Computed values

DLPNO-CCSD(T)/CBS//B3LYP-D4 plus ωB97M-V/SMD solvation run on aqueous cleavage of the Si-B bond of Si(OH)3-BH3⁻ (a cluster model of boron-doped silicon) by F⁻, 3 extra explicit H2O, [etchant] = 1 M, dissociative mechanism (remark: this method missed its lab check; the change with temperature is unreliable; continuum solvation is poor at so high a charge) finished: log10 of the Eyring rate per bond in s⁻¹ (80 °C, 1 mol/L of etchant) = -12.2
DLPNO-CCSD(T)/CBS//B3LYP-D4 plus ωB97M-V/SMD solvation run on wet-etch step in which aqueous NH2O⁻ breaks the Si-H bond of the silicon model cluster Si(SiH3)2(OH)-H, 1 M etchant, 3 more waters treated explicitly, associative channel (remark: this method missed its lab check; the change with temperature is unreliable) finished: log10 of the Eyring rate per bond in s⁻¹ (80 °C, 1 mol/L of etchant) = 3.0